[r2SCAN+rVV10] H–Si(100)(2×1) with one Si–H bond per dimer atom, surface Si atom (bonded to H and 2 Si, and to O of the adsorbate; level with the adsorbate-free surface's top heavy atom) beside reacted SOCl2 (split into ClOS (on Si) and Cl (on Si)), coverage 0.85 per nm² (remark: other products may be lower): interatomic distance between bonded Si and H atoms = 1.49 angstrom, minimum Si–Si bond length = 2.33 angstrom, maximum Si–Si bond length = 2.35 angstrom, Si–O bond length to the adsorbate = 1.69 angstrom